Simulation summary

1. Ti3Ru (Fm-3m), (110) surface, 6.6 Å film: HSE06 vacuum work function 4.21 eV
2. RuScTa2 (Immm), (010) facet, 9.0 Å slab: r²SCAN vacuum work function 4.43 eV
3. Nb2Au (P4/nmm), (100) surface, 10.1 Å film: HISS+SOC vacuum work function 3.75 eV
4. ordered Ba0.75Sr0.25 (Cmcm), (001) facet, 13.7 Å slab: r²SCAN vacuum work function 2.43 eV
5. Ag3Ca2In2 (C2/m), (100) facet, 5.1 Å slab: rMS-RPBEl vacuum work function 3.17 eV
6. TeAsCl (P3m1), sheet, 3 layers: HISS (remark: doubtful) vacuum work function 3.28 eV
7. Ga2Pd6Sc (C2/m), (010) facet, 4.5 Å slab: PBEsol vacuum work function 4.54 eV
8. ordered Hf0.5Ti1.5CAs (P3m1), (11-20) facet, 8.0 Å slab: r²SCAN vacuum work function 4.21 eV
9. RuV2 (P-3m1), (11-20) facet, 8.4 Å slab: PBEsol vacuum work function 4.79 eV
10. MgZr, (001) film, about 10 Å thick ({100} on the underlying cubic axes), with Ag for the outermost Mg: r²SCAN vacuum work function 3.47 eV
11. Ru2Si (C2/m), (100) surface, 14.6 Å film: r²SCAN vacuum work function 4.08 eV
12. AlAu2 (Pnma), (001) facet, 8.9 Å slab: LDA (remark: doubtful) vacuum work function 4.84 eV
13. AsLaPt (P-6m2), (11-20) facet, 10.8 Å slab: r²SCAN+rVV10 vacuum work function 3.71 eV
14. Ta2NbW3 (Cmmm), (010) surface, 13.6 Å film: r²SCAN+D3(BJ) vacuum work function 4.76 eV
15. CHf2Se MAX phase, (11-20) facet, 5.1 Å slab: HSE06 vacuum work function 3.66 eV
16. AuCuIn (I4mm), (110) facet, 9.6 Å slab: MS-B86bl (remark: doubtful) vacuum work function 4.40 eV
17. CoGa3Ti2 (P63/mmc), (10-10) facet, 13.0 Å slab: r²SCAN vacuum work function 4.01 eV
18. Ge2Zn2Zr (Cmcm), (001) facet, 9.5 Å slab: PBEsol vacuum work function 4.46 eV
19. VO (R-3m), (11-20) surface, 9.2 Å film: PBEsol (remark: doubtful) vacuum work function 3.60 eV
20. Hf2Sb (I4/mmm), (001) facet, 18.9 Å slab: HSE06 vacuum work function 4.20 eV
21. AlIrRhZn (F-43m), (110) facet, 6.3 Å slab: optB88-vdW vacuum work function 5.05 eV
22. GeNi5 (Cmmm), (010) facet, 10.4 Å slab: r²SCAN vacuum work function 4.90 eV
23. η-AuSn4 (Ccce), (001) surface, 13.0 Å film: r²SCAN vacuum work function 4.26 eV
24. lacunar spinel GeSe8V4, (001) facet, 10.0 Å slab: HISS (remark: doubtful: this k-mesh is coarse for a metal) vacuum work function 5.83 eV